At the DFT-HSE06 level, SnZnO$_2$ in P4mm (4 GPa) shows a calculated band gap of 1.54 eV.